Q: What does r²SCAN+U give for RhCoY2O6 in P2_1/c?
A: The strongest IR peak position is 581 cm^-1, the highest infrared intensity among the vibrational modes is 1129 km/mol, the infrared intensity sum is 7163 km/mol and the highest infrared-active longitudinal optical mode frequency is 666 cm^-1.

Q: What does r²SCAN give for TiMg4N4 in P-1?
A: The strongest IR peak position is 663 cm^-1, the highest infrared intensity among the vibrational modes is 1391 km/mol, the infrared intensity sum is 9382 km/mol and the highest infrared-active longitudinal optical mode frequency is 823 cm^-1.

Task: estimate the r²SCAN result for MgAg2GeS4 in Pmn2_1.
Answer: strongest IR peak position 385 cm^-1, highest infrared intensity among the vibrational modes 340 km/mol, infrared intensity sum 2138 km/mol and highest infrared-active longitudinal optical mode frequency 417 cm^-1

Task: estimate the r²SCAN result for InAg4F7 in P-1.
Answer: strongest IR peak position 354 cm^-1, highest infrared intensity among the vibrational modes 505 km/mol, infrared intensity sum 2353 km/mol and highest infrared-active longitudinal optical mode frequency 581 cm^-1

Q: What does r²SCAN give for AgYSrS3 in C2/m?
A: The strongest IR peak position is 185 cm^-1, the highest infrared intensity among the vibrational modes is 621 km/mol, the infrared intensity sum is 2469 km/mol and the highest infrared-active longitudinal optical mode frequency is 314 cm^-1.

Q: What does r²SCAN give for Cd2OS in Cmc2_1?
A: The strongest IR peak position is 190 cm^-1, the highest infrared intensity among the vibrational modes is 308 km/mol, the infrared intensity sum is 2002 km/mol and the highest infrared-active longitudinal optical mode frequency is 512 cm^-1.

Task: estimate the r²SCAN+U and HSE06 result for CrMn3O6 in R-3.
Answer: strongest IR peak position 448 cm^-1, highest infrared intensity among the vibrational modes 1568 km/mol, infrared intensity sum 8131 km/mol and highest infrared-active longitudinal optical mode frequency 712 cm^-1

Task: estimate the r²SCAN result for half-Heusler CoZrSb.
Answer: strongest IR peak position 233 cm^-1, highest infrared intensity among the vibrational modes 1547 km/mol, infrared intensity sum 1642 km/mol and highest infrared-active longitudinal optical mode frequency 288 cm^-1

Task: estimate the r²SCAN+rVV10 and r²SCAN result for Na2H2P2O6·6H2O in C2/c.
Answer: strongest IR peak position 2676 cm^-1, highest infrared intensity among the vibrational modes 7080 km/mol, infrared intensity sum 30452 km/mol and highest infrared-active longitudinal optical mode frequency 3645 cm^-1

Task: estimate the r²SCAN result for PbP7 in P2_1/c.
Answer: strongest IR peak position 34 cm^-1, highest infrared intensity among the vibrational modes 65.2 km/mol, infrared intensity sum 643 km/mol and highest infrared-active longitudinal optical mode frequency 488 cm^-1

Task: estimate the r²SCAN+rVV10 and HSE06 result for InGdBa3S6 in R-3c.
Answer: strongest IR peak position 178 cm^-1, highest infrared intensity among the vibrational modes 1516 km/mol, infrared intensity sum 4648 km/mol and highest infrared-active longitudinal optical mode frequency 306 cm^-1

Task: estimate the r²SCAN result for HfNbP3O12 in R3c.
Answer: strongest IR peak position 907 cm^-1, highest infrared intensity among the vibrational modes 6333 km/mol, infrared intensity sum 25335 km/mol and highest infrared-active longitudinal optical mode frequency 1269 cm^-1